Simulation summary

OFR2 gives LaPtInGa<sub>2</sub> [P4/nmm, no. 129] (remark: doubtful: it includes the strain energy of another functional's geometry) a formation energy per atom of -0.83 eV atom⁻¹.
HSE06 predicts that a neutral Se monovacancy (next to 2 Cd and 2 Zn) in Cd<sub>3</sub>ZnSe<sub>2</sub>Te<sub>2</sub> [Amm2, no. 38] (32-atom cell, from the pure elements) (remark: doubtful: it includes the strain energy of another functional's geometry) has an energy of formation of 3.15 eV.
LDA predicts that the (100) Cs<sub>2</sub>MoOBr<sub>5</sub> surface [I4mm, no. 107] (7.5 Å film) has a highest spin moment of any atom of 0.797 μB.
PBEsol gives NaGaO2 [I-42d] an absorption edge at α = 10 μm⁻¹ of 3.909 eV, a power reflection coefficient at 589 nm of 9.318 %, a n at 589 nm of 1.879, an imaginary part of the refractive index at 589 nm of 0.000, a n at 193 nm of 1.597 and an imaginary part of the refractive index at 193 nm of 0.461.
PET-MAD-S 1.6 (machine-learned potential) predicts that the (10-10) GaBiTe<sub>2</sub> surface [R-3m, no. 166] (5.1 Å film) has an E<sub>surf</sub> of 0.32 J m⁻².
HSE06+D3(BJ) predicts that a neutral S monovacancy (next to 3 Sb) in Bi<sub>3</sub>SbS<sub>3</sub>Te<sub>3</sub> [Cm, no. 8] (30-atom cell, from the pure elements) (remark: doubtful: it includes the strain energy of another functional's geometry) has an energy of formation of 1.58 eV.
PBEsol+DMFT predicts that BaPdO3 [P63mc] has a largest long-lived d-shell local moment in the paramagnetic state of 0.033 μB and a largest instantaneous d-electron local moment of 1.105 μB.
HSE06 predicts that Sr<sub>3</sub>Ag<sub>8</sub>In<sub>3</sub> [C2/m, no. 12] has a DOS near E<sub>F</sub> (about ±0.4 eV) of 0.399 states/eV per atom.
HSE06 predicts that BaSrBi [P4/nmm] has a DOS near E<sub>F</sub> (about ±0.4 eV) of 0.946 states/eV per atom.
r2SCAN+SOC predicts that the (110) surface of Sr2OsH6 [Fm-3m] (5.3 Å film) has a conduction band minimum below the vacuum level of 1.48 eV.
SCAN0 predicts that a neutral Se-on-Ag antisite in AgSeF<sub>5</sub> [Cc, no. 9] (28-atom cell) (remark: doubtful) has a calculated maximum bandgap in the neighbourhood of the Fermi energy of 3.796 eV.
HSE06 gives the (001) TaNbC<sub>2</sub> surface [I4<sub>1</sub>/amd, no. 141] (11.1 Å film) a DOS near E<sub>F</sub> (about ±0.2 eV) of 0.280 states/eV per atom.
r²SCAN gives the (11-20) CoAuSn<sub>4</sub> surface [R-3m, no. 166] (13.4 Å film) an average nearest-neighbour interatomic distance of 2.646 Å, a film thickness (nucleus to nucleus) of 11.46 Å and a minimum interatomic distance of 2.508 Å.
PBEsol gives ZnMo<sub>2</sub>O<sub>7</sub> [P2<sub>1</sub>, no. 4] a lattice parameter a of 5.917 Å, a c-axis lattice parameter of 7.995 Å and a β (conventional cell) of 98.02 °.
r²SCAN gives SrPd<sub>2</sub>GaSi [P4/nmm, no. 129] a lattice parameter a of 4.336 Å and a c-axis lattice parameter of 10.18 Å.
WC gives a neutral Ca monovacancy (12-fold site) in Ca<sub>2</sub>La<sub>2</sub>Ru [P4/mmm, no. 123] (30-atom cell) a DOS near E<sub>F</sub> (about ±0.4 eV) of 0.979 states/eV per atom.
MS0 predicts that Sr<sub>4</sub>S<sub>3</sub> [R-3m, no. 166] has a DOS near E<sub>F</sub> (about ±0.2 eV) of 0.149 states/eV per atom.
HSE06 gives Te incorporated on the I sublattice (site 2 of 2) in InSnI<sub>3</sub> [Cmcm, no. 63] (1 in 18) (remark: doubtful: it includes the strain energy of another functional's geometry) a ΔE<sub>sub</sub> of 1.52 eV.
PBEsol predicts that a (11-20) film of K<sub>2</sub>CuCoH<sub>6</sub> (about 11 Å thick (on the ordered crystal's own axes), with Cl for the outermost H) has a calculated energy band gap of 0.47 eV.
PBEsol gives In incorporated on the Zn sublattice (site 1 of 2) in CrZn<sub>6</sub> [I4/mmm, no. 139] (1 in 24) a lattice parameter a of 5.257 Å, a c-axis lattice parameter of 7.514 Å, an average distance from the impurity site to the 10 nearest atoms of 2.718 Å and a volumetric strain based on volume per atom of 1.661 %.
r²SCAN gives Ag6BiAsO8 [R3] an incompressibility of 74 GPa.
r²SCAN predicts that Zr4GaSi [I422] has an elastic tensor component C<sub>33</sub> of 223.2 GPa, an elastic tensor component C<sub>44</sub> of 100.5 GPa, a polycrystalline Poisson's ratio ν (Hill average) of 0.230, a longitudinal wave speed c<sub>L</sub> in a polycrystal of 5.923 km s⁻¹, a transverse elastic wave velocity in the polycrystal of 3.509 km s⁻¹ and a θ<sub>D</sub> from elastic constants of 427.2 K.
PET-OMAD-S (machine-learned potential) predicts that In incorporated on the Sn sublattice in RuSn<sub>2</sub> [I4/mcm, no. 140] (1 in 16) has a ΔE<sub>sub</sub> of 0.29 eV.
r²SCAN predicts that Se incorporated on the O sublattice (next to 4 La) in La<sub>6</sub>NbO<sub>12</sub> [R-3, no. 148] (8.33% Se) has a DOS near E<sub>F</sub> (about ±0.4 eV) of 0.206 states/eV per atom.